We ran HISS on H interstitial near the amorphous HfO2/amorphous InGa3Zn2O8 interface (distance to interface 1 = 4.9 Å, in a-InGa3Zn2O8, CN(O) = 1 at q = +1, CN(Ga) = 1 and CN(Zn) = 1 at q = -1) (remark: one site in one model; shallow levels aren't counted; its depth differs with its charge) and found that its stable charge state across the a-InGa3Zn2O8 band gap is 1 e.
We ran DFT-r2SCAN on oxygen vacancy near the a-Al2O3/a-InGa3Zn2O8 interface (depth in a-InGa3Zn2O8 = 0.3 Å, relative to interface 1) (remark: one site in one model; shallow levels aren't counted; includes a wider rearrangement of the stack; a lower structure may be missing) and found that its stable charge state across the a-InGa3Zn2O8 band gap is 2 e.